DFT results

HgZn2Te3 (space group Cc) was studied in DFT-r2SCAN, where its volume equals 30.6 Å³/atom.
Within r2SCAN+U, monoclinic Cu5Mn7O16 (space group C2/m) is found to have a volume of 10.5 Å³/atom.